compound; system; theory; calculated VBM–CBM gap [eV]; lab value
theta-Al₂O₃; (001) facet, film 10.9 angstroms in thickness; PBEsol; 2.78; bulk Al2O3 (θ, C2/m): band gap = 7.4 eV